r2SCAN meta-GGA run on NbN (Fm-3m, no. 225), shear plane (111), shear direction [1-10], remaining stresses zero (remark: in r2SCAN the structure is unstable, or nearly so, even before it's strained) finished: bond distance r_Nb–N (bond with the largest elongation, shear strain 10.5%) = 2.262 Å